First-principles data

* splitting of surface-bound CH₃CH₂I into surface-bound CH₂CH₂I and H on the ruthenium (0001) surface already carrying 1.9 cyclopentadienyl ligands per square nanometer, slab cell with a surface area of 1.59 nm²: r2SCAN+rVV10//rev-vdW-DF2 (remark: the same calculation in rev-vdW-DF2 missed its lab check on clean surfaces' barriers; the saddle is mainly another motion than the bond's breaking; a reactant or product has no intact minimum; the clean surface's cell may differ in width; the clean surface's value is doubtful; further bonds break past the saddle) energy of the transition state less that on the clean surface, both relative to the gas 0.22 eV
* reaction Ir(MeCp)(cod)* → Ir(cyclo[CCH2CH2CHCHCH2CH2CH])(MeCp)* + H* on Ir(211) precovered with 5.5 H per nm², 1.82 nm² cell, cod: 1,5-cyclooctadiene: RPBE//rev-vdW-DF2 (remark: the barrier may be far too high, as the path may not begin at the reactant's lowest pose; it binds differently on the clean surface) energy of the transition state less that on the clean surface, both relative to the gas 1.86 eV
* the reaction Rh(EtCp)(cod)* → Rh(EtCp)* + cod* on Rh(111) precovered with 10.2 H per nm², 1.57 nm² cell, cod: 1,5-cyclooctadiene: r2SCAN+rVV10//rev-vdW-DF2 (remark: the same calculation in rev-vdW-DF2 missed its lab check on clean surfaces' barriers; DFT didn't follow the whole path; the slab's lower magnetic state isn't used; the clean surface's value is doubtful) energy of the transition state less that on the clean surface, both relative to the gas 0.09 eV
* reaction MoO2(acac)2* → MoO2(CH3C(O)CHC(CH2)O)(acac)* + H* on Mo(321) precovered with 9.0 NH per nm², 1.67 nm² cell, acac: acetylacetonate: rev-vdW-DF2 (remark: this method missed its lab check on clean surfaces' barriers; the layer rearranges into a higher form than its reference, and a lower one may exist; the search may have missed a lower arrangement of the layer; the clean surface was searched harder than the layer; it binds differently on the clean surface) energy of the transition state less that on the clean surface, both relative to the gas 3.24 eV